Compound	Symmetry	Case	Functional	Remark	Atomic volume [A^3/atom]
ZnNbF6	Fm-3m	-0.5% biaxial strain in the (001) plane	PET-MAD-S 1.6 (machine-learned potential)	-	15.8
WMo2Pt2	I4mm	-	EAM (force field)	doubtful: it relaxed to a cell whose proportions differ from the given one's by over 8%	15.8
Ni7Zn3	C2/m	spins ferromagnetic	r2SCAN	doubtful	11.1
AuCd2GaS4	I-42m	-	PET-MAD-S 1.6+D3(BJ) (machine-learned potential)	-	22.9